First-principles data

crystal  symmetry  theory  calculated band gap [eV]
RaSrSTe  R3m  DD-PBE0  2.76
LiO₂Cl  Cmcm  vdW-DF2  2.26
YAuTe₂  R3̄m  HSE06  0.66
CBrN  Pmmn  DD-r2SCANH  8.68